| Formula | Space group | Method | Result |
|---|---|---|---|
| CdZnSn2Sb4 | I-4 | r²SCAN+rVV10 | V_zz(Sb) -25.3 ×10²¹ V/m²; η_Q(Sb) 0.66; magnitude of C_Q(Sb) 332 MHz; Sb NQR frequency ν_NQR (highest line) 92.9 MHz |
| monoclinic Gd2W3O12 | - | DFT (r2SCAN) | V_zz(Gd) -4.36 ×10²¹ V/m²; η_Q(Gd) 0.38; magnitude of C_Q(Gd) 134 MHz; Gd NQR frequency ν_NQR (highest line) 68.5 MHz |
| GaCr2Te4 | Fd-3m | r²SCAN+rVV10 | magnetization 0.41 T; electron spin polarisation at ε_F 68 % |
| CrFe2Ni6 | Fmmm | DFT (r2SCAN) | magnetization 0.69 T; electron spin polarisation at ε_F -64 % |